Calculated properties

| formula | case | method | remark | E_seg relative to a substitutional site in bulk Ru (negative if bound) [eV] |
|---|---|---|---|---|
| Zn at the (10-11)[1-210] symmetric tilt grain boundary in hcp Ru | substituting on the most open Ru site, one solute atom per 0.66 nm² | r2SCAN | this method missed its lab check | -0.11 |
| Mo at the coincidence interface of Ru(0001) with N-terminated TiN(111) | substituting on the most compressed Ru site, one solute atom per 1.01 nm², matched at 16:13 surface cells, rotated by 13.9°, TiN strained by 0.3% and 0.3% | r2SCAN | not checked against measurements; an idealized interface, with no sites tried inside the TiN | -0.98 |